Computed values

* SnSi6C3Ge4 (space group #8): MS-B86bl calculated energy gap 0.0 eV
* W2B3 (space group #63): optB86b-vdW calculated energy gap 0.0 eV
* UAl2 (space group Fd-3m), +0.8% uniaxial strain along [001]: PBEsol calculated energy gap 0.0 eV; vs experiment: unstrained UAl2 (Fd-3m): band gap 0 eV (a metal, no gap)
* ScRbTe2 (space group #166): HSE12 calculated energy gap 1.9 eV
* NiRh6Mg (space group #12): LDA (VWN) calculated energy gap 0.0 eV
* Au3CuNi8 (space group #187), under 6 GPa: PBEsol calculated energy gap 0.0 eV
* Zn2PbMg3S6 (space group #1): HSE06 calculated energy gap 2.7 eV
* In3Pt2 (space group #164), uniaxially strained by -1% along [11-20]: vdW-DF calculated energy gap 0.0 eV
* Hg5MgS6 (space group #155): PBEsol (remark: doubtful: the gap is so narrow that the bands may be crossed or inverted) calculated energy gap 0.0 eV
* K2TeBr4I2 (space group #12), biaxial ε∥ = -2%, (010) plane: HSE06 calculated energy gap 2.5 eV
* SiF4 (space group #217), under 2 GPa: rev-vdW-DF2 calculated energy gap 7.6 eV
* Ni3Hf3Ge2Si (space group #189), (10-10)-plane biaxial strain: +3.6%, cell clamped out of plane: vdW-DF-cx calculated energy gap 0.0 eV